First-principles data

Calculations on CaCu2SiSe3Te (No. 40) with B1WC (remark: doubtful: it includes the strain energy of another functional's geometry) yield a total energy minus that of the Cm configuration in which 54% of pairs are unlike of 12.20 meV per atom.
With r2SCAN50, we obtain for In8P3Sb5 (No. 8) (Cm ordered phase, 42% dissimilar pairs) (remark: doubtful: it includes the strain energy of another functional's geometry) a total energy minus that of the Cm configuration in which 54% of pairs are unlike of 5.030 meV per atom.